First-principles data

HISS gives the Fe_Nb defect in Nb3S4 [P63/m] (8.33% Fe) a total spin moment m_s of the cell of 3.296 μB and a maximum atom-resolved spin moment of 3.261 μB.

HSE06 gives the CuO3Y (100) surface [Pnma] (6.2 Å film) a theoretical bandgap of 1.77 eV.

r2SCAN gives the CaCoGa4 (001) surface [Pmma] (13.5 Å film) a specific surface energy of 1.01 J/m2.

r²SCAN+rVV10 predicts that Ca2Ni2Zn [Immm] has an electronic density of states near the Fermi level (within about 0.2 eV) of 0.501 states/eV per atom.

rev-vdW-DF2 predicts that Ti2I5Br [Amm2] has a theoretical bandgap of 0.00 eV.

r2SCAN predicts that CdCo6Si3Zn2 [Cmmm] has a mean interatomic distance between cadmium and its 14 nearest neighbouring atoms of 2.738 angstrom.

r²SCAN+rVV10 predicts that the Zn_In defect (next to 1 P and 3 S) in In5P3S3 [Pm] (1 in 15) has a total spin moment m_s of the cell of 1 μB and a maximum atom-resolved spin moment of 0.410 μB.

r2SCAN predicts that Ru5TaTi4 [P4/mmm] has a V/N of 14.7 Å^3/atom.

PET-OMat-S (machine-learned potential) predicts that Al4Co5Fe [P4/mmm] (remark: without LO-TO splitting) has a top zone-centre optical mode of 392 cm⁻¹.

PBEsol gives a (10-10) film of La6GaSb2 (about 15 Å thick (on the ordered crystal's own axes), with Lu for the outermost La) an E_vac − E_F of 3.08 eV.

r²SCAN+D3(BJ) predicts that a sheet of PdPt3S8 [R-3m] (1 layer) has a cleaving energy of 0.37 J/m2.

DD-RSH-CAM predicts that the neutral V_Zn defect (site 2 of 2) in CdMgO8Zn6 [P3m1] (32-atom cell) (remark: doubtful) has a theoretical largest energy gap near the Fermi level of 1.988 eV.